Simulation summary

Calculations on Pd₅Pt₃Si (Imm2) with r2SCAN (remark: doubtful: the cell and its end members may not have kept one structure) yield an energy of mixing from Pd8Si and Pt8Si in the I4/mmm structure of -11.88 meV/atom.